First-principles data

## aqueous reaction HOCl + H16O2Si10 (SMILES O[Si]1(O)[SiH]2[SiH2][SiH]3[SiH2][SiH]([SiH2]2)[SiH2][SiH]1[SiH2]3) → HCl + H16O3Si10 (SMILES O[Si]1(O)O[SiH]2[SiH2][SiH]3[SiH2][SiH]([SiH2]2)[SiH2][SiH]1[SiH2]3), purely implicit solvation in pure water, undissociated molecules at 1 M
ωB97M-V/SMD//B3LYP-D4 results
remark: checked against only a few measurements
ΔG of reaction (25 °C): -430.3 kJ mol⁻¹
change in electronic energy on reaction: -435.9 kJ mol⁻¹

## the aqueous reaction CH3C(O)OOH + SiH2(OH)(SiH3) → CH3COOH + SiH(OH)2(SiH3), undissociated molecules at 1 mol/L in pure water, no explicit solvent
ωB97M-V/C-PCM//B3LYP-D4 results
remark: checked against only a few measurements
ΔG of reaction (25 °C): -434.9 kJ mol⁻¹

## aqueous reaction between CH3C(O)OOH and the [SiF3(SiH2BH3)]⁻ anion yielding CH3COOH and [SiF3(OSiH2BH3)]⁻, purely implicit solvation in pure water, undissociated molecules at 1 M
ωB97M-V/C-PCM//B3LYP-D4 results
remark: checked against only a few measurements
ΔG of reaction (25 °C): -527.4 kJ mol⁻¹

## conversion of H3PO4 and Hf(OH)(OSiH3)3 to P(O)(OH)2(OHf(OH)(OSiH3)2) and SiH3(OH) in aqueous medium, purely implicit solvation in pure water, undissociated molecules at 1 M
ωB97M-V/SMD//B3LYP-D4 results
remark: checked against only a few measurements
ΔG of reaction (25 °C): -4.2 kJ mol⁻¹
change in electronic energy on reaction: -14.5 kJ mol⁻¹

## transformation of Si(CH3)2(OSiH3)(CH2CH3) plus HF into SiF(CH3)2(CH2CH3) plus SiH3(OH) under aqueous conditions, purely implicit solvation in pure water, undissociated molecules at 1 M
LC-ωPBE-D3(BJ)/SMD//B3LYP-D4 results
remark: checked against only a few measurements; the continuum hydrates HF too weakly
ΔG of reaction (25 °C): -31.9 kJ mol⁻¹

## the aqueous reaction H2O + Si(SiH3)3(NHSiH3) → SiH3(NH2) + Si(OH)(SiH3)3, undissociated molecules at 1 mol/L in pure water, no explicit solvent
DLPNO-CCSD(T)/CBS//B3LYP-D4 plus ωB97M-V/SMD solvation results
remark: checked against only a few measurements
ΔG of reaction (25 °C): -23.5 kJ mol⁻¹

## conversion of CH3COOH and Si(OH)3(OSiF3) to SiF3(OC(O)(CH3)) and Si(OH)4 in aqueous medium, purely implicit solvation in pure water, undissociated molecules at 1 M
ωB97M-V/SMD//B3LYP-D4 results
remark: checked against only a few measurements
ΔG of reaction (25 °C): 39.1 kJ mol⁻¹
change in electronic energy on reaction: 41.7 kJ mol⁻¹

## aqueous reaction HF + H7FO6Si5 (SMILES F[Si]12O[SiH2]O[SiH](O[SiH2]O1)O[SiH2]O2) → H8F2O6Si5 (SMILES O[SiH2]O[SiH]1O[SiH2]O[Si](F)(F)O[SiH2]O1), purely implicit solvation in pure water, undissociated molecules at 1 M
ωB97M-V/C-PCM//B3LYP-D4 results
remark: checked against only a few measurements
ΔG of reaction (25 °C): -9.5 kJ mol⁻¹